Relaxed structures from a DFT study of Fe on Si's site at the Si core of the basal 90° Shockley partial in SiC (P63mc)

They can include metastable forms and reference structures, such as a clean host or a free molecule. Learned potentials proposed many of the starting structures, and made any amorphous part.

The defect in the dipole's cell (C448FeSi447, net moment 4 μB), relaxed in r2SCAN:
896
Lattice="19.5527 -20.1928 -1.5565 17.7566 20.1928 1.5522 0 0 12.3107" pbc="T T T"
Si 8.975 -2.385 -0.185
C 8.89 -5.502 -0.063
C 17.575 -17.966 -0.008
Si 19.366 -17.343 -0.005
C 19.452 -15.45 -0.007
Si 15.936 -14.795 -0.006
Si 21.24 -14.825 -0.009
C 15.968 -12.904 -0.008
C 21.282 -12.922 -0.012
Si 14.205 -12.272 -0.009
Si 19.51 -12.289 -0.01
Si 24.852 -12.311 -0.019
C 14.204 -10.399 -0.011
C 19.52 -10.396 -0.011
C 24.865 -10.4 -0.014
Si 12.429 -9.787 -0.013
Si 17.742 -9.765 -0.01
Si 23.084 -9.756 -0.012
Si 28.433 -9.764 -0.016
C 12.412 -7.913 -0.019
C 17.722 -7.872 -0.011
C 23.078 -7.844 -0.011
C 28.443 -7.835 -0.009
Si 8.883 -7.35 -0.035
Si 14.172 -7.281 -0.012
Si 19.491 -7.241 -0.01
Si 24.86 -7.199 -0.01
Si 30.236 -7.212 -0.014
C 14.131 -5.404 -0.009
C 19.439 -5.351 -0.01
C 24.834 -5.284 -0.007
C 30.265 -5.299 -0.015
Si 10.645 -4.885 -0.019
Si 5.408 -4.811 -0.02
Si 15.876 -4.748 -0.008
Si 21.204 -4.707 -0.012
Si 32.087 -4.7 -0.007
Si 26.626 -4.616 0.026
C 10.654 -3.055 -0.009
C 5.49 -2.925 -0.018
C 15.776 -2.857 -0.001
C 21.091 -2.811 -0.017
C 32.176 -2.804 -0.008
Si 13.991 -2.254 0.002
Si 3.789 -2.238 0.013
Si 19.271 -2.198 -0.01
Si 24.66 -2.118 0.001
Si 30.396 -2.112 -0.002
C 13.787 -0.366 0.026
C 19.064 -0.313 -0.008
C 30.707 -0.27 0.034
C 36.007 -0.305 0
C 26.581 -2.672 0.077
C 4.053 -0.345 0.074
Si 5.931 0.243 0.124
Si 11.992 0.229 0.07
Si 27.217 0.557 0.373
Si 9.406 0.204 1.202
C 8.072 -3.026 1.363
Si 25.104 0.537 1.394
C 8.968 2.095 1.413
C 20.229 -17.98 1.538
Si 22.037 -17.363 1.54
C 22.117 -15.466 1.531
C 16.804 -15.432 1.531
Si 23.917 -14.852 1.523
Si 18.582 -14.809 1.53
C 13.324 -12.879 1.531
C 18.622 -12.912 1.529
C 23.952 -12.94 1.522
Si 16.855 -12.281 1.529
Si 22.177 -12.296 1.526
C 11.549 -10.405 1.528
C 16.859 -10.397 1.528
C 22.191 -10.395 1.527
C 27.539 -10.411 1.523
Si 9.772 -9.803 1.523
Si 15.084 -9.775 1.528
Si 20.408 -9.762 1.528
Si 25.76 -9.756 1.525
C 9.765 -7.939 1.511
C 15.064 -7.891 1.526
C 20.393 -7.862 1.529
C 25.762 -7.834 1.528
Si 11.53 -7.322 1.526
Si 16.825 -7.256 1.528
Si 22.169 -7.226 1.528
Si 27.549 -7.19 1.533
C 6.256 -5.454 1.516
C 11.51 -5.462 1.529
C 16.775 -5.37 1.53
C 22.122 -5.33 1.528
C 27.558 -5.27 1.544
Si 8.029 -4.875 1.457
Si 13.243 -4.786 1.529
Si 18.529 -4.726 1.529
Si 23.897 -4.676 1.529
Si 29.387 -4.661 1.537
C 2.888 -2.871 1.544
C 13.169 -2.895 1.54
C 18.416 -2.833 1.53
C 23.786 -2.779 1.525
C 29.456 -2.769 1.544
Si 6.372 -2.357 1.527
Si 11.397 -2.31 1.526
Si 16.613 -2.217 1.539
Si 21.947 -2.175 1.525
Si 33.122 -2.176 1.535
C 21.712 -0.292 1.515
C 33.378 -0.285 1.523
Si 19.905 0.328 1.531
Si 35.166 0.333 1.537
C 14.384 2.177 1.548
C 19.73 2.22 1.536
C 24.914 2.386 1.546
Si 5.179 2.796 1.546
Si 10.753 2.756 1.515
Si 16.156 2.821 1.543
Si 21.473 2.865 1.533
C 5.247 4.697 1.537
C 10.688 4.659 1.531
C 16.069 4.711 1.54
C 21.398 4.75 1.54
C 31.918 4.781 1.549
Si 7.055 5.307 1.509
Si 12.47 5.314 1.539
Si 17.839 5.355 1.54
Si 23.147 5.406 1.547
C 7.076 7.228 1.527
C 12.444 7.224 1.54
C 17.798 7.25 1.542
C 23.118 7.285 1.545
C 28.423 7.334 1.547
Si 10.654 7.851 1.538
Si 16.013 7.868 1.542
Si 21.341 7.889 1.542
Si 26.649 7.923 1.548
C 10.658 9.769 1.542
C 16.007 9.763 1.544
C 21.328 9.766 1.542
C 26.642 9.782 1.538
Si 14.23 10.399 1.545
Si 19.557 10.396 1.543
Si 24.866 10.387 1.539
C 14.252 12.305 1.549
C 19.571 12.287 1.545
C 24.865 12.254 1.535
Si 16.04 12.928 1.548
Si 21.346 12.9 1.543
C 21.389 14.782 1.544
Si 27.672 -2.091 1.606
C 11.157 -0.421 1.592
C 1.343 -0.317 1.556
C 16.397 -0.331 1.555
Si 3.15 0.302 1.571
Si 14.574 0.284 1.581
Si 29.951 0.385 1.551
C 3.35 2.194 1.554
C 30.081 2.289 1.571
Si 31.854 2.893 1.552
Si 26.659 3.005 1.603
C 26.661 4.858 1.574
Si 28.422 5.471 1.555
C 16.096 14.821 1.552
Si 17.891 15.449 1.552
C 18.004 17.345 1.559
Si 16.254 17.992 1.557
C 28.171 -0.237 1.744
C 6.744 -0.522 1.76
C 8.277 -0.526 2.472
Si 8.808 -2.356 2.906
Si 8.882 -7.337 3.045
C 8.879 -5.477 3.02
Si 10.618 -4.83 3.049
Si 24.689 -2.12 3.037
C 24.416 -0.236 2.986
Si 22.562 0.361 3.039
Si 7.94 2.718 2.972
C 7.953 4.641 3.027
C 17.572 -17.965 3.073
Si 19.363 -17.342 3.074
C 19.449 -15.448 3.071
Si 15.947 -14.781 3.071
Si 21.238 -14.823 3.069
C 15.975 -12.896 3.069
C 21.28 -12.921 3.066
Si 14.207 -12.275 3.07
Si 19.509 -12.288 3.068
Si 24.854 -12.313 3.059
C 14.206 -10.402 3.068
C 19.52 -10.396 3.068
C 24.866 -10.401 3.064
Si 12.432 -9.791 3.065
Si 17.741 -9.767 3.068
Si 23.084 -9.757 3.066
Si 28.433 -9.763 3.064
C 12.419 -7.923 3.06
C 17.721 -7.873 3.068
C 23.077 -7.846 3.067
C 28.442 -7.833 3.073
Si 14.174 -7.282 3.063
Si 19.49 -7.242 3.068
Si 24.859 -7.201 3.067
Si 30.236 -7.21 3.077
C 14.135 -5.405 3.064
C 19.437 -5.351 3.068
C 24.833 -5.289 3.066
C 30.264 -5.294 3.088
Si 5.409 -4.816 3.066
Si 15.876 -4.746 3.069
Si 21.202 -4.708 3.066
Si 32.089 -4.7 3.078
Si 26.624 -4.622 3.072
C 5.495 -2.939 3.074
C 10.576 -2.935 3.056
C 15.773 -2.852 3.076
C 21.086 -2.815 3.063
C 32.184 -2.805 3.085
C 26.575 -2.689 3.071
Si 3.784 -2.247 3.083
Si 13.982 -2.247 3.084
Si 19.269 -2.199 3.069
Si 30.415 -2.111 3.079
C 13.703 -0.366 3.138
C 3.97 -0.349 3.114
C 19.056 -0.315 3.065
C 36.006 -0.303 3.087
C 30.824 -0.248 3.052
Si 5.764 0.241 3.149
Si 0.504 0.32 3.101
Si 17.253 0.311 3.081
Si 32.568 0.357 3.067
C 6.066 2.131 3.069
C 11.663 2.119 3.086
C 17.074 2.204 3.079
C 22.356 2.247 3.075
C 32.709 2.254 3.085
C 27.525 2.384 3.144
Si 13.455 2.781 3.088
Si 18.828 2.843 3.074
Si 24.07 2.931 3.094
Si 34.483 2.87 3.083
Si 29.276 3.005 3.097
C 13.378 4.68 3.08
C 18.742 4.73 3.077
C 24.029 4.803 3.096
C 29.297 4.858 3.087
Si 9.758 5.277 3.065
Si 15.158 5.334 3.081
Si 20.501 5.374 3.078
Si 31.068 5.439 3.086
Si 25.779 5.454 3.105
C 9.757 7.206 3.075
C 15.123 7.237 3.081
C 20.463 7.263 3.08
C 25.767 7.318 3.09
Si 7.977 7.861 3.07
Si 13.333 7.858 3.082
Si 18.683 7.878 3.08
Si 23.992 7.908 3.084
Si 29.309 7.925 3.085
C 13.332 9.764 3.084
C 18.672 9.765 3.082
C 23.982 9.774 3.079
Si 11.554 10.415 3.082
Si 16.898 10.398 3.083
Si 22.21 10.393 3.08
C 11.57 12.338 3.087
C 16.919 12.296 3.086
C 22.216 12.272 3.081
Si 13.368 12.946 3.087
Si 18.699 12.918 3.085
Si 23.989 12.871 3.074
C 13.414 14.844 3.091
C 18.753 14.807 3.089
Si 20.538 15.428 3.086
Si 15.223 15.464 3.091
C 15.332 17.361 3.096
Si 18.91 17.979 3.098
Si 11.823 0.22 3.187
Si 27.879 0.572 3.439
Si 8.339 0.214 4.294
C 8.058 -3.005 4.496
Si 29.969 0.547 4.483
C 8.795 2.081 4.503
C 20.224 -17.979 4.614
Si 22.032 -17.36 4.615
C 22.115 -15.465 4.606
C 16.8 -15.435 4.61
Si 23.916 -14.85 4.598
Si 18.58 -14.811 4.61
C 13.321 -12.886 4.609
C 18.621 -12.913 4.608
C 23.951 -12.939 4.598
Si 16.855 -12.281 4.609
Si 22.176 -12.296 4.604
C 11.549 -10.406 4.603
C 16.859 -10.397 4.608
C 22.19 -10.395 4.605
C 27.538 -10.412 4.6
Si 9.773 -9.804 4.598
Si 15.084 -9.773 4.606
Si 20.409 -9.762 4.606
Si 25.76 -9.756 4.603
C 9.766 -7.941 4.584
C 15.063 -7.889 4.604
C 20.394 -7.86 4.606
C 25.761 -7.832 4.606
Si 11.529 -7.32 4.59
Si 16.825 -7.255 4.606
Si 22.171 -7.223 4.606
Si 27.545 -7.182 4.612
C 6.257 -5.46 4.598
C 11.508 -5.456 4.582
C 16.774 -5.37 4.608
C 22.127 -5.325 4.605
C 27.535 -5.247 4.623
Si 8.021 -4.866 4.556
Si 13.249 -4.797 4.603
Si 18.529 -4.726 4.608
Si 23.905 -4.67 4.602
Si 29.34 -4.608 4.611
C 2.89 -2.865 4.624
C 13.184 -2.917 4.612
C 18.416 -2.833 4.609
C 23.812 -2.766 4.591
C 29.336 -2.634 4.609
Si 11.416 -2.363 4.626
Si 6.376 -2.298 4.61
Si 16.615 -2.217 4.614
Si 21.954 -2.172 4.597
Si 33.128 -2.176 4.616
C 1.357 -0.317 4.65
C 16.412 -0.331 4.621
C 21.699 -0.292 4.571
C 33.364 -0.284 4.622
Si 14.6 0.287 4.639
Si 19.897 0.328 4.596
Si 35.159 0.336 4.627
Si 25.116 0.389 4.585
C 3.364 2.188 4.638
C 14.4 2.18 4.622
C 19.721 2.22 4.612
C 24.956 2.288 4.625
C 30.138 2.398 4.626
Si 10.683 2.684 4.599
Si 5.199 2.782 4.63
Si 16.164 2.824 4.618
Si 21.462 2.866 4.611
Si 31.89 2.938 4.623
C 10.655 4.618 4.61
C 5.254 4.687 4.617
C 16.074 4.713 4.618
C 21.393 4.751 4.617
C 26.658 4.842 4.645
C 31.938 4.811 4.623
Si 7.062 5.293 4.589
Si 12.452 5.294 4.616
Si 17.842 5.356 4.618
Si 23.138 5.42 4.622
Si 28.423 5.455 4.632
C 7.079 7.22 4.605
C 12.436 7.213 4.618
C 17.8 7.25 4.619
C 23.113 7.294 4.622
C 28.423 7.322 4.624
Si 10.652 7.852 4.615
Si 16.014 7.869 4.619
Si 21.338 7.892 4.62
Si 26.65 7.921 4.625
C 10.657 9.77 4.619
C 16.008 9.763 4.621
C 21.326 9.768 4.619
C 26.643 9.78 4.615
Si 14.23 10.402 4.622
Si 19.556 10.397 4.621
Si 24.867 10.389 4.617
C 14.252 12.308 4.626
C 19.57 12.287 4.623
C 24.867 12.258 4.612
Si 16.041 12.929 4.626
Si 21.345 12.899 4.621
C 16.096 14.822 4.629
C 21.388 14.78 4.623
Si 17.892 15.45 4.629
C 18.005 17.348 4.637
Si 16.254 17.993 4.636
Si 27.382 -2.066 4.666
C 6.594 -0.402 4.69
Si 3.177 0.298 4.672
Si 26.664 2.983 4.665
C 11.027 -0.534 4.836
C 26.886 -0.233 4.779
C 9.484 -0.554 5.513
Si 8.975 -2.385 5.971
C 19.449 -15.451 6.149
Si 15.934 -14.796 6.148
Si 21.239 -14.825 6.147
C 15.967 -12.905 6.146
C 21.281 -12.922 6.144
Si 14.204 -12.274 6.146
Si 19.51 -12.289 6.146
Si 24.851 -12.312 6.136
C 14.204 -10.4 6.144
C 19.52 -10.396 6.145
C 24.865 -10.4 6.141
Si 12.429 -9.787 6.142
Si 17.742 -9.766 6.146
Si 23.083 -9.757 6.143
Si 28.433 -9.764 6.139
C 12.412 -7.914 6.137
C 17.722 -7.872 6.145
C 23.076 -7.846 6.145
C 28.442 -7.835 6.146
Si 8.883 -7.35 6.12
Si 14.172 -7.281 6.143
Si 19.491 -7.241 6.145
Si 24.858 -7.2 6.145
Si 30.235 -7.21 6.139
C 8.89 -5.502 6.093
C 14.132 -5.404 6.146
C 19.439 -5.35 6.146
C 24.829 -5.287 6.149
C 30.26 -5.294 6.136
Si 10.645 -4.885 6.136
Si 5.408 -4.811 6.135
Si 15.876 -4.747 6.148
Si 21.204 -4.706 6.144
Si 32.08 -4.692 6.147
C 10.654 -3.055 6.146
C 5.49 -2.925 6.138
C 21.091 -2.81 6.14
C 32.16 -2.786 6.145
Si 19.271 -2.197 6.147
Si 30.373 -2.108 6.13
C 19.064 -0.312 6.149
C 24.235 -0.261 6.093
C 30.639 -0.216 6.074
Si 22.492 0.352 6.122
Si 32.488 0.369 6.133
C 11.69 2.121 6.141
C 22.344 2.247 6.145
Si 7.952 2.722 6.091
Si 24.06 2.939 6.144
C 7.957 4.644 6.126
Si 9.758 5.281 6.145
Si 7.977 7.861 6.147
C 17.567 -17.967 6.152
Si 19.361 -17.344 6.153
Si 26.619 -4.623 6.182
C 15.777 -2.856 6.154
C 26.562 -2.687 6.237
Si 13.991 -2.254 6.157
Si 3.789 -2.238 6.169
Si 24.644 -2.117 6.16
C 13.788 -0.366 6.181
C 4.054 -0.345 6.231
C 36.001 -0.304 6.165
Si 11.993 0.229 6.226
Si 0.492 0.322 6.177
Si 17.247 0.311 6.163
C 6.097 2.14 6.186
C 17.071 2.203 6.16
C 32.693 2.255 6.162
C 27.51 2.366 6.212
Si 13.467 2.793 6.152
Si 18.827 2.84 6.156
Si 34.476 2.866 6.165
Si 29.266 2.956 6.173
C 13.383 4.687 6.155
C 18.742 4.728 6.157
C 24.025 4.808 6.153
C 29.289 4.828 6.169
Si 15.161 5.337 6.155
Si 20.501 5.373 6.158
Si 31.061 5.428 6.163
Si 25.778 5.453 6.174
C 9.758 7.208 6.152
C 15.124 7.238 6.157
C 20.463 7.262 6.159
C 25.766 7.318 6.165
Si 13.334 7.857 6.156
Si 18.683 7.878 6.159
Si 23.991 7.908 6.161
Si 29.309 7.925 6.16
C 13.334 9.762 6.159
C 18.672 9.765 6.16
C 23.982 9.774 6.156
Si 11.556 10.411 6.159
Si 16.898 10.398 6.161
Si 22.21 10.392 6.158
C 11.575 12.327 6.164
C 16.919 12.296 6.164
C 22.216 12.272 6.158
Si 13.369 12.946 6.166
Si 18.699 12.919 6.163
Si 23.99 12.868 6.153
C 13.418 14.845 6.171
C 18.753 14.809 6.167
Si 20.539 15.431 6.165
Si 15.225 15.464 6.17
C 15.335 17.362 6.175
Si 18.912 17.98 6.18
Si 5.931 0.243 6.28
Si 27.158 0.55 6.485
Si 9.407 0.205 7.357
C 8.072 -3.026 7.518
Si 25.08 0.544 7.542
Si 8.03 -4.875 7.613
C 8.968 2.095 7.569
C 20.225 -17.981 7.694
Si 22.035 -17.364 7.695
C 22.116 -15.467 7.687
C 16.797 -15.436 7.688
Si 23.917 -14.852 7.679
Si 18.577 -14.811 7.687
C 13.323 -12.882 7.685
C 18.62 -12.914 7.684
C 23.952 -12.94 7.677
Si 16.853 -12.283 7.685
Si 22.176 -12.297 7.682
C 11.549 -10.407 7.682
C 16.859 -10.398 7.683
C 22.19 -10.395 7.683
C 27.539 -10.411 7.678
Si 9.772 -9.804 7.679
Si 15.084 -9.775 7.683
Si 20.408 -9.763 7.684
Si 25.76 -9.757 7.68
C 9.765 -7.939 7.666
C 15.064 -7.892 7.681
C 20.392 -7.862 7.684
C 25.761 -7.835 7.683
Si 11.53 -7.323 7.681
Si 16.825 -7.256 7.684
Si 22.168 -7.226 7.684
Si 27.548 -7.193 7.689
C 6.257 -5.454 7.672
C 11.51 -5.462 7.684
C 16.775 -5.37 7.686
C 22.122 -5.33 7.684
C 27.555 -5.273 7.699
Si 13.243 -4.786 7.684
Si 18.529 -4.726 7.685
Si 23.895 -4.676 7.686
Si 29.382 -4.665 7.688
C 2.887 -2.87 7.699
C 13.169 -2.895 7.696
C 18.416 -2.832 7.686
C 23.783 -2.779 7.688
C 29.444 -2.772 7.687
Si 6.373 -2.357 7.683
Si 11.397 -2.31 7.681
Si 16.613 -2.216 7.694
Si 21.945 -2.175 7.685
Si 33.106 -2.177 7.694
Si 27.658 -2.102 7.745
C 11.157 -0.421 7.747
C 1.342 -0.317 7.713
C 16.397 -0.331 7.711
C 21.705 -0.291 7.684
C 33.328 -0.281 7.682
Si 3.149 0.302 7.727
Si 14.574 0.285 7.737
Si 19.901 0.329 7.693
Si 35.143 0.335 7.696
Si 29.916 0.394 7.661
C 3.35 2.194 7.71
C 14.384 2.177 7.704
C 19.728 2.22 7.694
C 30.074 2.289 7.709
C 24.905 2.393 7.695
Si 5.179 2.796 7.702
Si 10.753 2.756 7.67
Si 16.156 2.821 7.699
Si 21.471 2.866 7.691
Si 31.848 2.893 7.703
Si 26.65 3.011 7.731
C 5.246 4.697 7.692
C 10.688 4.659 7.686
C 16.069 4.711 7.696
C 21.397 4.75 7.697
C 31.916 4.78 7.702
C 26.659 4.86 7.72
Si 7.055 5.306 7.665
Si 12.47 5.314 7.694
Si 17.839 5.355 7.696
Si 23.146 5.407 7.702
Si 28.423 5.467 7.701
C 7.076 7.228 7.682
C 12.444 7.224 7.696
C 17.799 7.25 7.697
C 23.118 7.286 7.701
C 28.423 7.33 7.697
Si 10.654 7.852 7.693
Si 16.013 7.868 7.698
Si 21.341 7.889 7.698
Si 26.649 7.922 7.702
C 10.658 9.769 7.697
C 16.007 9.763 7.699
C 21.328 9.766 7.697
C 26.643 9.782 7.693
Si 14.229 10.4 7.7
Si 19.557 10.396 7.699
Si 24.866 10.387 7.695
C 14.252 12.306 7.704
C 19.572 12.287 7.701
C 24.865 12.254 7.69
Si 16.04 12.928 7.704
Si 21.347 12.9 7.698
C 16.095 14.823 7.708
C 21.389 14.782 7.7
Si 17.891 15.45 7.708
C 18.002 17.346 7.715
Si 16.252 17.993 7.715
C 28.147 -0.243 7.823
C 6.745 -0.522 7.916
C 8.278 -0.526 8.628
Si 8.809 -2.356 9.061
C 30.749 -0.299 9.135
Si 7.941 2.718 9.128
C 17.564 -17.968 9.228
Si 19.358 -17.344 9.229
C 19.447 -15.45 9.226
Si 15.941 -14.786 9.228
Si 21.237 -14.824 9.224
C 15.973 -12.899 9.225
C 21.279 -12.922 9.221
Si 14.206 -12.276 9.226
Si 19.508 -12.289 9.223
Si 24.854 -12.314 9.214
C 14.206 -10.403 9.223
C 19.519 -10.397 9.223
C 24.866 -10.401 9.219
Si 12.432 -9.792 9.22
Si 17.741 -9.767 9.223
Si 23.084 -9.758 9.221
Si 28.432 -9.764 9.22
C 12.419 -7.924 9.215
C 17.721 -7.874 9.223
C 23.077 -7.846 9.222
C 28.442 -7.835 9.228
Si 8.883 -7.337 9.201
Si 14.174 -7.282 9.218
Si 19.49 -7.242 9.223
Si 24.86 -7.201 9.222
Si 30.235 -7.212 9.231
C 8.879 -5.477 9.175
C 14.134 -5.405 9.219
C 19.437 -5.352 9.224
C 24.836 -5.289 9.222
C 30.262 -5.297 9.24
Si 5.409 -4.817 9.221
Si 10.618 -4.83 9.205
Si 15.876 -4.746 9.225
Si 21.202 -4.708 9.223
Si 32.087 -4.705 9.234
Si 26.627 -4.623 9.23
C 5.496 -2.939 9.229
C 10.576 -2.935 9.211
C 15.773 -2.853 9.231
C 21.085 -2.815 9.222
C 32.177 -2.811 9.242
C 26.585 -2.684 9.232
Si 3.784 -2.248 9.238
Si 13.982 -2.247 9.239
Si 19.268 -2.199 9.226
Si 24.696 -2.121 9.195
Si 30.397 -2.137 9.23
C 19.054 -0.315 9.225
C 35.994 -0.304 9.239
C 24.443 -0.233 9.153
Si 17.252 0.311 9.239
Si 22.57 0.362 9.202
Si 32.515 0.361 9.239
C 6.067 2.131 9.224
C 11.663 2.119 9.241
C 17.074 2.204 9.235
C 22.36 2.248 9.232
C 32.685 2.252 9.245
Si 13.455 2.781 9.244
Si 18.828 2.843 9.231
Si 24.074 2.936 9.248
Si 34.469 2.866 9.242
Si 29.27 2.998 9.244
C 7.953 4.641 9.182
C 13.378 4.68 9.235
C 18.743 4.73 9.234
C 29.291 4.857 9.232
Si 9.758 5.277 9.22
Si 15.158 5.334 9.236
Si 20.501 5.374 9.235
Si 31.063 5.436 9.24
C 9.757 7.206 9.23
C 15.122 7.237 9.236
C 20.463 7.263 9.236
C 25.769 7.317 9.245
Si 7.977 7.861 9.225
Si 13.333 7.858 9.237
Si 18.683 7.878 9.236
Si 23.993 7.908 9.239
Si 29.309 7.923 9.238
C 13.332 9.764 9.239
C 18.672 9.765 9.237
C 23.983 9.773 9.234
Si 11.553 10.415 9.237
Si 16.898 10.398 9.238
Si 22.21 10.392 9.236
C 11.569 12.339 9.241
C 16.919 12.296 9.241
C 22.216 12.272 9.236
Si 13.367 12.948 9.241
Si 18.699 12.918 9.241
Si 23.99 12.871 9.229
C 13.411 14.847 9.243
C 18.753 14.808 9.244
Si 20.538 15.428 9.242
Si 15.22 15.466 9.246
C 15.321 17.366 9.25
C 13.702 -0.366 9.294
C 3.971 -0.35 9.269
Si 5.765 0.24 9.304
Si 11.822 0.22 9.342
Si 0.498 0.32 9.254
C 27.509 2.399 9.273
C 24.032 4.805 9.252
Si 25.783 5.452 9.258
Si 18.909 17.979 9.254
Si 27.872 0.604 9.47
Si 8.339 0.214 10.449
C 9.766 -7.941 10.739
Si 11.529 -7.32 10.745
C 11.508 -5.456 10.737
Si 8.021 -4.866 10.712
C 8.058 -3.005 10.652
C 23.818 -2.766 10.748
C 21.709 -0.293 10.73
Si 25.173 0.407 10.737
Fe 29.948 0.521 10.687
C 8.795 2.081 10.659
Si 7.062 5.293 10.744
C 20.226 -17.979 10.766
Si 22.033 -17.36 10.769
C 22.116 -15.465 10.761
C 16.799 -15.437 10.766
Si 23.916 -14.85 10.753
Si 18.578 -14.811 10.766
C 13.321 -12.885 10.766
C 18.62 -12.914 10.763
C 23.952 -12.939 10.753
Si 16.854 -12.282 10.764
Si 22.176 -12.296 10.759
C 11.549 -10.406 10.759
C 16.859 -10.398 10.763
C 22.19 -10.395 10.76
C 27.538 -10.412 10.755
Si 9.773 -9.804 10.754
Si 15.084 -9.773 10.761
Si 20.409 -9.762 10.761
Si 25.76 -9.756 10.758
C 15.063 -7.889 10.759
C 20.394 -7.86 10.761
C 25.761 -7.832 10.762
Si 16.825 -7.256 10.761
Si 22.171 -7.223 10.761
Si 27.545 -7.183 10.768
C 6.257 -5.46 10.753
C 16.774 -5.37 10.763
C 22.129 -5.325 10.761
C 27.538 -5.249 10.779
Si 13.249 -4.797 10.758
Si 18.528 -4.726 10.763
Si 23.907 -4.669 10.758
Si 29.346 -4.618 10.772
C 2.89 -2.865 10.779
C 13.183 -2.917 10.767
C 18.415 -2.834 10.765
C 29.352 -2.654 10.775
Si 11.416 -2.364 10.781
Si 6.376 -2.298 10.765
Si 16.614 -2.217 10.77
Si 21.957 -2.174 10.753
Si 33.123 -2.182 10.773
Si 27.429 -2.073 10.819
C 6.594 -0.402 10.845
C 1.357 -0.318 10.801
C 16.41 -0.331 10.777
C 33.347 -0.289 10.774
Si 3.177 0.297 10.825
Si 14.599 0.286 10.794
Si 19.902 0.328 10.753
Si 35.147 0.333 10.779
C 3.364 2.188 10.793
C 14.4 2.18 10.777
C 19.726 2.22 10.768
C 24.969 2.292 10.779
C 30.085 2.447 10.795
Si 10.683 2.684 10.754
Si 5.199 2.781 10.785
Si 16.164 2.824 10.774
Si 21.467 2.866 10.768
Si 31.862 2.927 10.787
Si 26.675 2.986 10.827
C 10.655 4.618 10.765
C 5.254 4.686 10.772
C 16.073 4.713 10.773
C 21.395 4.751 10.773
C 26.665 4.841 10.8
C 31.929 4.805 10.781
Si 12.452 5.294 10.771
Si 17.841 5.356 10.773
Si 23.141 5.419 10.779
Si 28.429 5.453 10.789
C 7.079 7.22 10.76
C 12.435 7.213 10.773
C 17.8 7.251 10.775
C 23.115 7.293 10.778
C 28.425 7.321 10.78
Si 10.652 7.852 10.77
Si 16.014 7.869 10.775
Si 21.339 7.892 10.775
Si 26.652 7.919 10.781
C 10.657 9.769 10.774
C 16.007 9.763 10.776
C 21.327 9.768 10.775
C 26.643 9.779 10.771
Si 14.23 10.401 10.776
Si 19.556 10.397 10.776
Si 24.868 10.388 10.772
C 14.252 12.307 10.779
C 19.571 12.287 10.779
C 24.867 12.258 10.767
Si 16.04 12.929 10.78
Si 21.346 12.899 10.776
C 16.095 14.823 10.783
C 21.388 14.78 10.778
Si 17.89 15.451 10.784
C 18.001 17.349 10.791
Si 16.249 17.993 10.79
C 27.039 -0.202 10.92
C 11.026 -0.534 10.991
C 9.484 -0.554 11.668
C 24.282 -0.258 12.235
Si 7.952 2.722 12.247
Si 0.495 0.321 12.327
Si 17.247 0.311 12.318
Si 22.518 0.352 12.27
Si 32.492 0.355 12.308
C 6.097 2.14 12.341
C 11.69 2.121 12.297
C 17.072 2.203 12.315
C 22.355 2.246 12.3
C 32.686 2.25 12.319
Si 13.467 2.793 12.307
Si 18.829 2.84 12.31
Si 24.072 2.937 12.305
Si 34.47 2.864 12.32
C 7.957 4.644 12.281
C 13.383 4.687 12.31
C 18.742 4.728 12.312
C 24.03 4.805 12.31
C 29.286 4.838 12.339
Si 9.758 5.281 12.3
Si 15.161 5.337 12.311
Si 20.502 5.373 12.313
Si 25.784 5.449 12.334
Si 31.058 5.429 12.323
C 9.758 7.208 12.308
C 15.124 7.238 12.313
C 20.463 7.262 12.314
C 25.769 7.315 12.321
Si 7.977 7.861 12.302
Si 13.334 7.857 12.311
Si 18.683 7.878 12.314
Si 23.993 7.907 12.316
Si 29.309 7.924 12.317
C 13.334 9.762 12.314
C 18.672 9.765 12.315
C 23.983 9.773 12.312
Si 11.555 10.41 12.314
Si 16.898 10.398 12.316
Si 22.21 10.392 12.313
C 11.575 12.326 12.319
C 16.918 12.296 12.319
C 22.217 12.271 12.314
Si 13.37 12.942 12.32
Si 18.699 12.919 12.318
Si 23.99 12.868 12.308
C 13.419 14.839 12.325
C 18.753 14.809 12.321
Si 20.538 15.431 12.32
Si 15.224 15.463 12.324
C 15.333 17.361 12.329
Si 18.911 17.979 12.333
C 27.509 2.377 12.387
Si 29.26 2.962 12.352
